DFT (r2SCAN) predicts that titanium tin selenide (TiSnSe$_4$) (P2/m, monoclinic) has a density of states at the Fermi level of 0.242 states/eV per atom.

DFT-PBEsol predicts that Pb2BiAsO6 (P4/mmm) has a density of states at the Fermi level of 0.183 states/eV per atom.

DFT-PBEsol gives potassium tungsten chloride (K$_2$WCl$_6$) (Fm$\bar{3}$m, cubic) a density of states at the Fermi level of 1.244 states/eV per atom.

r²SCAN+rVV10 gives lanthanum titanium iron oxide (La$_2$TiFeO$_6$) (P4/mmm, tetragonal) (at 5 GPa) a density of states at the Fermi level of 0.225 states/eV per atom and a spin polarisation near the Fermi level of -61.17 %.

DFT (r2SCAN) predicts that SnGe (C2/m) (+1.5% biaxial strain in the (001) plane) has a density of states at the Fermi level of 0.473 states/eV per atom.

RPBE gives AgAl intermetallic (Pmmn, orthorhombic) (+2.4% biaxial strain in the (010) plane, other dimensions held) a density of states at the Fermi level of 0.275 states/eV per atom, an energy relative to the unstrained cell of 9.690 meV/atom and a mean in-plane stress, positive in tension of 3.608 GPa.

DFT (r2SCAN) predicts that platinum telluride (PtTe$_2$) (P$\bar{3}$m1, trigonal) has a density of states at the Fermi level of 0.415 states/eV per atom and a mean Fermi velocity of 5.572 10⁵ m/s.

DFT (LDA) predicts that magnesium cobalt nickel carbide (MgCoNi$_2$C) (P4/mmm, tetragonal) (+3% shear strain between [100] and [001]) has a density of states at the Fermi level of 0.700 states/eV per atom, an energy relative to the unstrained cell of 2.425 meV/atom and a shear stress of 2.407 GPa.

DFT (LDA) gives rock salt VC a density of states at the Fermi level of 0.531 states/eV per atom and a mean Fermi velocity of 4.875 10⁵ m/s.

rev-vdW-DF2 predicts that MoP (P63/mmc) (+3% biaxial strain in the (0001) plane, other dimensions held) has a density of states at the Fermi level of 0.469 states/eV per atom, a mean Fermi velocity of 5.471 10⁵ m/s, an energy relative to the unstrained cell of 34.52 meV/atom and a mean in-plane stress, positive in tension of 11.96 GPa.

SCAN predicts that indium arsenide (InAs) (P6$_3$/mmc, hexagonal) (at 4 GPa) has a density of states at the Fermi level of 0.344 states/eV per atom and a mean Fermi velocity of 8.100 10⁵ m/s.

PBE+D3(BJ) predicts that MgP$_2$TiS$_6$ (C2, monoclinic) (remark: not the ground state) has a density of states at the Fermi level of 0.387 states/eV per atom, a spin polarisation near the Fermi level of 49.59 % and a largest spin moment on one atom of 1.054 μB.

DFT (LDA) gives AlW$_3$ intermetallic (Fm$\bar{3}$m, cubic) a density of states at the Fermi level of 0.826 states/eV per atom and a mean Fermi velocity of 4.864 10⁵ m/s.

DFT-PBEsol predicts that VWO5 (I4mm) (on the lattice of HfWO5) has a density of states at the Fermi level of 0.373 states/eV per atom, a spin polarisation near the Fermi level of 89.80 % and a largest spin moment on one atom of 0.946 μB.

PBE+D3 gives SbGaSe$_2$Te (R3m, rhombohedral) a density of states at the Fermi level of 0.143 states/eV per atom.

RPBE predicts that SiTi (Fm$\bar{3}$m, cubic) has a density of states at the Fermi level of 0.276 states/eV per atom and a mean Fermi velocity of 3.248 10⁵ m/s.